[vdW-DF] Na2NiO2 [P-3m1]: lowest optical phonon frequency at Γ (imaginary shown as negative) = 100.1 cm^-1
[HSE06] Ti3Os [Immm]: lowest optical phonon frequency at Γ (imaginary shown as negative) = 155.4 cm^-1